The reaction SiH3* + H* → SiH2* + H2(g) (elimination from an adsorbed fragment; the group's H leaves with the other site's H) at an atom of a step's edge and a top atom bonded to it (C-SiH3 and Si-H) on 4H-polytype SiC, (0001) surface with bilayer steps, remaining dangling bonds terminated by H (2.62 nm² surface cell) was studied in rev-vdW-DF2//r²SCAN+rVV10 (remark: not checked against measurements), where its activation energy relative to the initial point of the path equals 3.01 eV and its backward barrier from the adsorbed products equals 1.28 eV.
Se on As's site in Al4Sb3As in P-43m (an ordered alloy, with the pure elements as reservoirs) was studied in DFT-HSE06 (remark: not checked against measurements), where its ΔH_f (E_F = E_VBM + E_g/2) equals -0.10 eV, its thermodynamically stable charge state at E_F = E_VBM + E_g/2 equals 1 e and its energy of formation for net charge +1 with the electron chemical potential at the VBM equals -0.81 eV.
Within rev-vdW-DF2, decomposition of SiH4* to SiH3* + H* on Co/Si-terminated CoSi(100) preloaded with 1.9 (EtCp)/nm² (surface cell area 1.56 nm²) (remark: this method missed its lab check on clean surfaces' barriers; the saddle has no imaginary mode on a rigid slab; the saddle is mainly another motion than the bond's breaking) is found to have a reverse activation barrier from the separately adsorbed products of 0.44 eV and a TS energy vs. gas-phase reactant of -1.11 eV.
The band of the Si-O stretch of OH bonded to Si (one mode per cell) at the reacting site after the step O-H* + MoO2Cl2 → O-MoO2Cl* + HCl on (2×1)-reconstructed Si(100) surface with each dimer capped by one OH and one H and all OH on the same side of the row (cell area 1.2 nm²) was studied in DFT-PBEsol (remark: not checked against measurements; the product may have lower forms; rough, from few k-points), where its in-plane infrared intensity I_x + I_y per cell equals 200 km/mol.
Within ωB97M-V/SMD//B3LYP-D4, the aqueous cleavage of the Si-Si bond of SiH3-SiH3 (a cluster model of silicon) by OH⁻ (no further explicit waters, etchant at 1 mol/L, associative path) (remark: this method missed its lab check; the vibrations don't confirm a saddle; with so few waters the barrier may be far off) is found to have a gas-phase electronic contribution to the activation free energy at 25 °C of -101.5 kJ/mol, a continuum solvation contribution to ΔG‡ at 25 °C of 96.8 kJ/mol, a zero-point correction to the Gibbs free energy barrier at 25 °C of 6.3 kJ/mol, a thermal enthalpy contribution to the Gibbs free energy of activation at 25 °C of -1.1 kJ/mol and an entropic component of the activation free energy (−TΔS, 25 °C) of 27.3 kJ/mol.
Within rev-vdW-DF2, one aluminum atom incorporated substitutionally on the tantalum sublattice 3.3 Å beneath the epsilon-TaN(10-11) surface terminated by nitrogen (remark: this method missed its lab check on pure metals) is found to have a substitutional formation energy E_form (Al supplied by solid aluminum, Ta removed to solid tantalum) of 1.63 eV.
Within DD-PBE0 on HSE06 geometries, germanium at the zirconium position complexed with fluorine at the oxygen position in monoclinic zirconia in P2_1/c (charge 0, spin 1/2, on the O site with 3 Zr at a mean 2.09 Å, about C1 symmetry, nucleus: Zr with 7 O at 2.06 to 2.28 Å, 3.74 Å from the atom with the most spin) (remark: this charge is never the stable one; the isotropic part lacks core polarization) is found to have an anisotropic component (A∥ − A_iso)/2 of the ⁹¹Zr hyperfine tensor of -0.68 MHz.
Within DFT-PBEsol, the band of the Ru-C stretch of C bonded to O and Ru (one mode per cell) at the reacting site after the step W(CO)6 → W(CO)5* + CO* on pristine Ru(0001) slab (cell area 1.0 nm²) (remark: such values missed their lab check in r2SCAN+rVV10; the product may have lower forms) is found to have a vibrational frequency in the harmonic approximation of 491 1/cm.
Silicon at the lanthanum position in hexagonal lanthanum oxide in P-3m1 (charge 0, spin 1/2, about Cs symmetry, nucleus: La with 7 O at 2.37 to 2.84 Å, 3.92 Å from the atom with the most spin) was studied in PBEsol on HSE06 geometries (remark: hardly checked against measurements for such a metal; this charge is never the stable one; probably depends on the cell's size; the orbital term is left out, and may be large; the isotropic part lacks core polarization), where its ¹³⁹La isotropic hyperfine coupling constant equals -2.64 MHz and its ¹³⁹La dipolar hyperfine term A_dip (A∥ = A_iso + 2A_dip) equals 3.24 MHz.
gaseous Ta(CH3O)2(CH3)3 was studied in ωB97X-D3(BJ), where its permanent dipole moment equals 0.81 D.
Within DFT-r2SCAN, the Pt-C pair (Pt on Ni's site and C off-centre on a vacant Ni site) in NiSi in Pnma (MnP type structure, 96-site supercell, 3.28 Å apart, on lattice sites 2.65 Å apart, sharing 1 host neighbour, C beside 4 Si and 1 Ni) is found to have a minimum C-Si distance of 1.89 Å and a displacement of C from the ideal lattice site of 0.94 Å.
a free-standing (111) film of 5 cation layers cut from polar orthorhombic (Pca21) HfO2 (polar axis c, with 1 × (O replaced by N on the positive face and O replaced by F on the negative face) per 45 Å² cell) was studied in r²SCAN+rVV10 (remark: not checked against measurements), where its Δd_1,2/d_bulk (cation layers counted from the positive-polarization face) equals -1.1 % and its Δd_2,3/d_bulk (cation layers counted from the positive-polarization face) equals 0.1 %.